DFT results

The (001) surface of CoAl in P213 (4.5 Å film) was studied in r²SCAN, where its E_vac − E_F equals 4.09 eV.
BeZnSe₂(010) surface in Pmc2₁ (13.2 Å thin film) was studied in r²SCAN, where its valence band maximum below the vacuum level equals 5.91 eV.
VNi₃(100) surface in Pmmn (4.0 Å thin film) was studied in HSE06, where its calculated VBM–CBM gap equals 0.00 eV.
Within vdW-DF2, a 2D sheet of zirconium diiodide is found to have a valence band maximum below the vacuum level of 4.49 eV.
Within N12, neutral H in an interstitial position (Hᵢ) in SrPdF₆ in R3̄ (32-atom cell, chemical potentials of the pure elements) (remark: doubtful: it includes the strain energy of another functional's geometry) is found to have a defect formation energy of -0.88 eV.
A neutral vacant F site (VF) in a sheet of copper(III) fluoride (32-atom supercell) was studied in r²SCAN+D3(BJ)-ATM, where its total magnetization of the cell equals 15 μ_B and its max. atomic spin moment m_s equals 1.205 μ_B.
Substitutional Sb on the Se site (SbSe) in wurtzite magnesium selenide in P6₃mc (on 1 of 24 sublattice sites) was studied in AM05 (remark: doubtful: it includes the strain energy of another functional's geometry), where its energy of substitution equals 3.49 eV.
Within HISS, Cr substituting for Cu in CuI2O6 in P21 (1 in 4) (remark: doubtful) is found to have a calculated largest energy gap near the Fermi level of 0.944 eV.
Neutral Cu on the Rh site (CuRh) in IrRhCuSi in F4̄3m (32-atom supercell) was studied in r²SCAN (remark: doubtful: the average over energy may be far from the value at the Fermi level itself, and can even change the other way), where its density of states N(E) averaged over approximately E_F ± 0.4 eV equals 0.330 states/eV per atom.
Rb₂Al₂Se₃S in P1 was studied in HSE12s (remark: doubtful: it includes the strain energy of another functional's geometry), where its ΔH_mix relative to RbAlS₂ (C2/c) and RbAlSe₂ (C2/c) equals 1.442 meV/atom.
Within PBEsol, a neutral Pt vacancy in ZrPtSi in P63mc (36-atom cell) is found to have a density of states N(E) averaged over approximately E_F ± 0.4 eV of 0.293 states/eV per atom.
Within LDA, substitutional C on the N site (CN) in Ca₂IrInN in P4/mmm (on 1 of 6 sublattice sites) is found to have a density of states N(E) averaged over approximately E_F ± 0.4 eV of 0.435 states/eV per atom.
Within vdW-DF2, a neutral vacant Ga site (VGa) (site 4 of 4) in Ga₂Al₂N₃As in Cm (32-atom cell, chemical potentials of the pure elements) (remark: doubtful: it includes the strain energy of another functional's geometry) is found to have a defect formation energy of -1.60 eV.
The (010) surface of BaIr2In5 in Immm (11.8 Å film) was studied in HSE06, where its E_vac − E_F equals 3.60 eV.
Within HSE06, a (11-20) film of Ni2CuIn2 (about 8 Å thick (on the ordered crystal's own axes), with Sn for the outermost In) is found to have an E_vac − E_F of 4.52 eV.
Within N12, ZrV₂B₂ in I4/mmm is found to have a density of states N(E) averaged over approximately E_F ± 0.4 eV of 0.537 states/eV per atom.
Within SG4, Sc₃Pt₂Ag₃(101̄0) surface in P6̄2m (18.8 Å thin film) is found to have an E_vac − E_F of 3.58 eV.
K₂PbSn₂Se₄ in C2/m was studied in MACE-MPA-0 (machine-learned potential), where its bulk modulus B equals 16 GPa.
Within PBEsol, substitutional N on the S site (NS) (site 2 of 5) in CdZn₇S₅Se₃ in P3m1 (on 1 of 15 sublattice sites) is found to have a calculated largest energy gap near the Fermi level of 1.327 eV and a calculated electronic gap between occupied and empty levels of 0.000 eV.
Zr₄IrPt(101) surface in P4/mcc (6.3 Å thin film) was studied in PET-MAD-S 1.6 (machine-learned potential), where its surface energy γ equals 1.85 J/m2.
Within r²SCAN+rVV10, Te substituting for Cl (next to 6 Cs) in Cs3Ag2Cl3Br2 in Fmmm (1 in 9) is found to have an energy of substitution of 3.38 eV.
Within vdW-DF-cx, Cs₄Au₂Cu₂TeSe₂S in P1 is found to have a ΔH_mix relative to Cs₂AuCuTeSe (Cm) and Cs₂AuCuSeS (Cm) of 3.786 meV/atom.
Substitutional Sn on the In site (SnIn) in Y₃Co₃In in Cmcm (on 1 of 6 sublattice sites) was studied in r²SCAN, where its a-axis lattice constant equals 4.290 Å, its lattice parameter b equals 10.12 Å, its c lattice constant equals 13.11 Å, its average distance from the dopant site to its 4 nearest neighbors equals 2.715 Å and its change in average atomic volume equals -0.003 %.
Ni₄RhAl₅ in P4/mmm was studied in r²SCAN, where its volume per atom equals 12.0 Å³/atom.
Within r²SCAN, Ba2CuSi2O7 in P-421m is found to have a single-crystal elastic constant C44 of 39.42 GPa, a max. atomic spin moment m_s of 0.700 μ_B, a Poisson's ratio (Voigt–Reuss–Hill average) of 0.300, a longitudinal sound velocity v_l (polycrystalline) of 5.732 km s⁻¹, an isotropic aggregate V_S of 3.062 km s⁻¹ and a Debye temperature from elastic constants of 410.4 K.
Sc₂PdSi₂(100) surface in P4/mbm (12.6 Å thin film) was studied in r²SCAN+D3(BJ), where its calculated VBM–CBM gap equals 0.00 eV.
Neutral Ga on the Se site (GaSe) (site 2 of 3) in ordered GaSe₀.₅S₀.₅ in Cm (36-atom supercell) was studied in r²SCAN+D3(BJ), where its average outward displacement of the defect's nearest neighbors equals 0.091 Å and its maximum host-atom displacement Δr_max equals 0.199 Å.
Within GFN1-xTB (tight binding), a neutral S interstitial in 2H-WS2 in P63/mmc (24-atom cell) (remark: doubtful: the cells may differ in a second way, such as a distortion that only some of them made, so their differences needn't come from the stated change) is found to have a calculated largest energy gap near the Fermi level of 1.087 eV and a calculated electronic gap between occupied and empty levels of 1.087 eV. As measured, undoped WS2 (P63/mmc) has a band gap of 1.4 eV (indirect, bulk).
ordered GaP₀.₅As₀.₅(010) surface in P2₁/m (13.7 Å thin film) was studied in HSE06, where its mean NN distance equals 2.342 Å, its height difference between the highest and lowest nuclei in the film equals 12.35 Å and its shortest interatomic distance d_min equals 2.281 Å.
ordered Sc₂Te₀.₅Se₂.₅ in C2 was studied in SevenNet-l3i5+D3(BJ) (machine-learned potential), where its isotropic aggregate V_S equals 2.170 km s⁻¹ and its Debye temperature from elastic constants equals 250.0 K.
Within SevenNet-l3i5 (machine-learned potential), Mg₄Ce₂PtNi in Pm is found to have a volume per atom of 22.2 Å³/atom.
Within mBEEF, substitutional Cu on the Ni site (CuNi) (9-fold site) in MgScNi in P31m (on 1 of 9 sublattice sites) (remark: doubtful: it includes the strain energy of another functional's geometry) is found to have an energy of substitution of 0.26 eV.